First-principles data

* amorphous Si₄₀O₇₀ cell representing SiOₓ at x = 1.75, reaction Si-Si + HF → Si-F + H-Si of one molecule with one Si-Si bond, lowest located in a site search for this bond type: r2SCAN on r2SCAN+rVV10 geometries (remark: the same calculation in r2SCAN+rVV10 missed its lab check on reaction energies; the glass is a bond-switching model) energy change on reaction, starting from the free gas and the gas-free glass (negative when favoured) -1.85 eV
* reaction MoH2Cp2* + H* → MoH2(Cp)* + CpH* on Mo(110): RPBE//rev-vdW-DF2 (remark: the saddle is only one stage's, and another may be higher; a lower minimum lies just before the saddle; DFT didn't follow the whole path; the top lies below the separated reactants or products) E_act vs. separately adsorbed reactants -0.33 eV
* NH₃(ads) → NH₂(ads) + H(ads) on Ru(0001) at a NH precoverage of 5.9 nm⁻², A = 1.02 nm²: rev-vdW-DF2 (remark: this method missed its lab check on clean surfaces' barriers; the layer rearranges into a lower form than its reference) reverse E_a relative to isolated adsorbed products 1.36 eV
* GaInO₄Zn in No. 160, iron at the indium position, ordered approximant, q = +2 defect with 3 unpaired e⁻, 1E20 defects/cc, free-carrier scattering not included: r2SCAN + T-matrix and Boltzmann transport (remark: this method missed its lab check on dopants that give free carriers; the defect's scattering is probably a little low; leaves out scattering by the defect's spin or reorientation; the change in the bonds probably reaches beyond the atoms calculated; the real, disordered material conducts heat much less well) mean phonon-defect scattering rate τ⁻¹ at a frequency of 0.5 THz 0.050 ns⁻¹, mean phonon-defect scattering rate τ⁻¹ at a frequency of 1 THz 0.66 ns⁻¹, mean phonon-defect scattering rate τ⁻¹ at a frequency of 1.5 THz 3.2 ns⁻¹, mean phonon-defect scattering rate τ⁻¹ at a frequency of 2 THz 13 ns⁻¹, mean phonon-defect scattering rate τ⁻¹ at a frequency of 3 THz 62 ns⁻¹, mean phonon-defect scattering rate τ⁻¹ at a frequency of 4 THz 99 ns⁻¹
* bare W(110), reaction HfCp(NMe2)3 → C11H22HfN3* + H* (by C-H scission; HfCp(NMe2)3 = (cyclopentadienyl)tris(dimethylamido)hafnium) at a full inhibitor layer of C6H6 (bound by C6H6 → C6H5* + ½ H2; 2.7 per nm²), 1.48 nm² cell: r2SCAN+rVV10 (remark: not checked against measurements; a product has no bond to the surface, and might desorb) reaction energy to the adsorbed products, relative to the separated reactants 0.20 eV
* CH₃C adsorbed on Si-terminated tetragonal MoSi₂(112), A = 1.24 nm²: rev-vdW-DF2 (remark: not checked against measurements; the surface itself rearranges; lies above a mixture of thinner and denser layers in rev-vdW-DF2) E_f per adsorbate at 8.1 nm⁻² (average, referenced to CH₄(g) and H₂(g)) 1.96 eV
* Heusler AlHfPd₂ in No. 225: TASK (remark: not checked against measurements; the lattice has imaginary phonons at 295 K in one or more functionals) G/A (ballistic) across (001) 0.606 ×10¹⁵ S/m², G/A (ballistic) across (110) 0.691 ×10¹⁵ S/m², G/A (ballistic) across (111) 0.744 ×10¹⁵ S/m², direction-averaged specific Sharvin conductance 0.690 ×10¹⁵ S/m²
* HfI₄ on the 0.25 ML fcc-O (2×2) precovered Ir(111) surface, undissociated, 0.98 molecules/nm²: r2SCAN+rVV10 (remark: partly dissociated, with a bond stretched by over 18%; at best metastable, as a reacted form is lower in r2SCAN+rVV10; a bond of the surface opens) deformation energy of the surface 2.34 eV, E(adsorbate in adsorbed geometry) − E(relaxed free adsorbate) 3.99 eV, interaction energy of the deformed adsorbate and surface -10.76 eV, nonlocal vdW term of the adsorption energy -1.31 eV, ΔZPE_ads 0.02 eV, ω_max of the adsorbate (harmonic) 182 cm⁻¹
* amorphous WO₃ slab with a surface OH density of 4.1 per nm², modeling the native oxide on tungsten, reaction O-H* + HfCl4 → O-HfCl3* + HCl, A = 1.46 nm², P = 10 Pa: transition-state theory on ωB97M-V//r2SCAN+rVV10 (remark: r2SCAN+rVV10 missed its lab check on sticking probabilities; one patch of a glass that a learned potential made) Arrhenius activation energy of the surface reaction starting from the adsorbed state at 250 °C 0.43 eV, log10 of the first-order rate constant for reaction of the adsorbed species, in s⁻¹, at 250 °C 8.5, lg(k_rev/s⁻¹), T = 250 °C 10.0, log10 of the probability of reaction per gas-surface collision at 250 °C 0.0
* free-standing (011) slab of polar orthorhombic (Pca21) Hf₀.₅Zr₀.₅O₂ with 4 cation layers, polar axis along c, alternating Hf and Zr planes, clean surfaces: r2SCAN+rVV10 (remark: not checked against measurements; includes the effect of the field from its faces' net charge; it may have no barrier to the lower form; only metastable) surface excess stress per side of the slab, parallel to the 5.25 Å cell axis (negative if compressive) -1.45 N/m, half the slab's total excess 2D stress perpendicular to the 5.25 Å lattice vector (tensile positive) 4.30 N/m, excess shear stress abs(σ_12) per slab surface (axis 1 along the 5.25 Å lattice vector) 1.40 N/m
* NbC in Fm-3m, (110) surface, 15.8 Å slab, relaxed in the 1×1 cell, cut between atomic planes 1.58 Å apart, with Nb and C outermost on both sides: r2SCAN (remark: may depend on the slab's thickness; r2SCAN probably overstates the clean faces' magnetism) work function Φ 3.75 eV; vs experiment: NbC (Fm-3m): work function = 3.8 eV
* SiO₂/Si(001) under 1.5% biaxial compressive strain, mean line of the regular Si atoms inside the amorphous SiO2 in a stack: r2SCAN ΔSCF on HSE06 geometries (remark: one small model of the interface; the frozen core made Si's shifts 12% too large in test molecules; includes this model's interface dipole) Si 2p XPS peak shift towards higher binding energy from the average position inside the elemental silicon 4.31 eV
* am-In₂O₃, In atom (bonded to 6 O; 3.51 Å from the defect) at interstitial H (charge +1; as a hydroxyl; nearest metals In at 2.6 Å, In at 2.6 Å, In at 2.9 Å, In at 3.0 Å and In at 3.2 Å): r2SCAN (remark: such values missed their lab check, which had only other elements; a learned potential made the glass) C_Q (e²qQ/h) of ¹¹⁵In -135 MHz, quadrupole asymmetry parameter η 0.21
* La/Al co-doped SrTiO₃ perovskite (1 La replacing Sr and 1 Al replacing Ti per 4 f.u.), lowest arrangement found, (110) film clamped to the lattice of SrRuO3, space group P1, pseudocubic axes a ≤ b, single domain at 0 K and fixed strain: LDA (remark: the same calculation in r2SCAN+rVV10 missed its lab check; functionals disagree on how polar it is; for one orientation of the dopants; the cell is polar, so this may be a frozen ferroelectric's response; omits the quantum motion that keeps real SrTiO3 non-polar) effective out-of-plane k value over ±1 MV/cm 109, electric-field-induced polarisation at 1 MV/cm along the stiffer of the two film-normal directions 7.74 μC/cm2, stored energy density U (E = 1 MV/cm, out of plane, stiffer polarity) 3.47 J/cm³
* bare Cu2O(111), ordered monolayer of the sulfonic acid C8H18O3S (R-SO3H → RSO3* + H*, R = octyl, H* on a surface anion): BEEF-vdW on rev-vdW-DF2 geometries (remark: not checked against measurements; a non-stoichiometric surface may be more stable; a small difference, which magnifies errors; at one density or more, not every molecule is bonded to the surface; at one density or more, protons moved, so the layer isn't quite the equation's product; at one density or more, includes a rearrangement of the surface) differential reaction energy per molecule from 3.23 to 4.84 molecules/nm² (negative = favorable) -0.9 eV
* rhombohedral HfO₂ (111) slab model (space group R3, No. 146, 3 cation layers, no substrate), planes indexed in a 5.1 Å × 5.1 Å × 5.1 Å cell, no surface passivation, +/− faces refer to the polarization as cleaved: r2SCAN+rVV10 (remark: this method missed its lab check; the film left that phase as it relaxed, and what it became depends on the search) cation interlayer relaxation Δd_1,2 vs. bulk (counted from the P+ surface) -4.0 %, cation interlayer relaxation Δd_2,3 vs. bulk (counted from the P+ surface) -4.0 %